Calculations on Al₂SeS₂ (Cc) with PBEsol (remark: doubtful: it relaxed to a cell whose proportions differ from the given one's by over 8%) yield an average volume per atom of 22.4 A^3/atom. Calculations on La substituting for Y (15-fold site) in Y5Sn3 (P63/mcm) (1 in 20) with HSE06 yield a mean density of states in a window of roughly ±0.4 eV centred on EF of 0.475 states/eV per atom. Calculations on Zr3PtN (Cmcm) with HSE06 yield a mean density of states in a window of roughly ±0.2 eV centred on EF of 0.395 states/eV per atom. With r2SCAN, we obtain for rutile VO₂(101) surface (P4₂/mnm) (slab thickness = 4.8 Å) a surface formation energy of 1.00 J/m^2. With HSE06, we obtain for ZnCdHg6Te8 (Pm) a calculated energy band gap of 0.36 eV. With HSE06, we obtain for WMo₂Cr(110) surface (P4/mmm) (slab thickness = 8.7 Å) a calculated energy band gap of 0.00 eV. With HSE12+SOC, we obtain for a (100)-oriented film of SrMgAg (roughly 9 angstroms thick, using the ordered phase's crystallographic axes, outermost silver atoms replaced by cadmium) a mean density of states in a window of roughly ±0.2 eV centred on EF of 0.614 states/eV per atom. With r2SCAN, we obtain for Cu₅Si (Cm) a cell parameter a of 9.300 Å, a cell parameter along the b axis of 2.617 Å and a unit cell dimension c of 5.942 Å. Calculations on neutral Al on the Na site in NaAlSi (P4/nmm) (24-atom simulation cell, with respect to the elemental phases) with r2SCAN yield an E_f of 1.79 eV. With HISS, we obtain for NbZnGa (P4/nmm) a mean density of states in a window of roughly ±0.2 eV centred on EF of 0.166 states/eV per atom. Calculations on a neutral Ag vacancy in Mg4Ag3 (R-3) (28-atom cell) with r2SCAN yield a largest displacement magnitude among host-lattice atoms of 0.200 Å. Calculations on Nb substituting for Hf in VHf₂TaC₄ (R3̄m) (1 in every 8 substituted) with PET-MAD-S 1.6 (machine-learned potential) yield a substitutional energy of 0.85 eV.